{"compound": "gaseous HfI", "system": "name: hafnium monoiodide", "method": "ωB97X-D3(BJ)", "Hirshfeld charge on the Hf atom [e]": 0.16, "Hirshfeld charge on the I atom [e]": -0.16, "Hirshfeld spin population on the Hf atom": 1.00, "Hirshfeld spin population on the I atom": -0.01}
{"compound": "gaseous HfCl3(OCH2CF3)", "system": "name: trichloro(2,2,2-trifluoroethoxo)hafnium", "method": "ωB97X-D3(BJ)", "Hirshfeld charge on the Hf atom [e]": 0.72, "Hirshfeld charge on each Cl atom [e]": -0.19, "Hirshfeld charge on the 2,2,2-trifluoroethoxo ligand [e]": -0.16}
{"compound": "gaseous Hf(OMe)2⁺", "system": "doublet, cation of: dimethoxohafnium", "method": "ωB97X-D3(BJ)", "Hirshfeld charge on the Hf atom [e]": 1.09, "Hirshfeld charge on each methoxo ligand [e]": -0.05, "Hirshfeld spin population on the Hf atom": 0.97, "Hirshfeld spin population on each methoxo ligand": 0.01}
{"compound": "gaseous Hf(NEt2)2⁺", "system": "doublet, rearranged, cation of: bis(diethylamido)hafnium", "method": "ωB97X-D3(BJ)", "Hirshfeld charge on the Hf atom [e]": 0.67, "Hirshfeld spin population on the Hf atom": 0.88}